Calculations on YAuTe2 [R-3m, #166] with WC yield a ΔE_f of -0.7 eV atom⁻¹.
With HSE06, we obtain for Y2RuSi2 [P4/mbm, #127] a ΔE_f of -0.9 eV atom⁻¹.
Calculations on MoCuPt [I4mm, #107] with HSE06 (remark: doubtful: it includes the strain energy of another functional's geometry) yield a ΔE_f of -0.1 eV atom⁻¹.
Calculations on Pb2OSe [I-42d, #122] with PBEsol yield a ΔE_f of -0.6 eV atom⁻¹.
Calculations on WCu4 [I4/mmm, #139] with r2SCAN yield a ΔE_f of 0.2 eV atom⁻¹.
With PBEsol, we obtain for OsPSb [Pmn21, #31] a ΔE_f of -0.3 eV atom⁻¹.
Calculations on AlIn5N6 [R3, #146] with LDA yield a ΔE_f of -0.4 eV atom⁻¹.
With r2SCAN+D3(BJ)-ATM, we obtain for TiRhPdCu [Pmmm, #47] a ΔE_f of -0.6 eV atom⁻¹.
With r2SCAN+rVV10, we obtain for Ti3C2Ge [P63/mmc] a ΔE_f of -1.0 eV atom⁻¹.
With HSE06, we obtain for TlCdBiCl6 [P312, #149] a ΔE_f of -1.1 eV atom⁻¹.
Calculations on BaGaSi [P-6m2, #187] with HSE06 yield a ΔE_f of -0.5 eV atom⁻¹.
With HSE06, we obtain for Ba2ZnO3 [Immm, #71] a ΔE_f of -2.2 eV atom⁻¹.